hexagonal BRh was studied in DFT-PBEsol, where its density of states within about 0.2 eV of the Fermi level equals 0.132 states/eV per atom.
AgHfPt2 [I4/mmm, #139] was studied in DFT-HSE06 (remark: without LO-TO splitting), where its highest zone-center phonon equals 175 cm-1.
GeO [Imm2, #44] (at 4 GPa) was studied in DFT (LDA), where its lowest optical phonon at the zone centre (negative if imaginary) equals 129.1 cm⁻¹.
Within DFT-r2SCAN, Ga5N6Sc [P3m1, #156] is found to have a formation energy of -0.82 eV/atom.
Within PET-MAD-S 1.6 (machine-learned potential), ScAlN2 [P4/mmm] (+1.6% biaxial strain in the (001) plane, other dimensions held) is found to have a lowest optical phonon at the zone centre (negative if imaginary) of 79.87 cm⁻¹.
InAl3NSb3 [R3m] was studied in SevenNet-0 (machine-learned potential), where its volume equals 26.2 Å³/atom.
Within DFT-HSE06, MgGa3 [Pm-3m] is found to have a density of states within about 0.2 eV of the Fermi level of 0.301 states/eV per atom and a mean Fermi velocity of 14.68 10⁵ m/s.
ordered Cd0.25Mg0.75S0.25Te0.75 [R3m, #160] was studied in DFT-r2SCAN, where its calculated band gap equals 2.15 eV.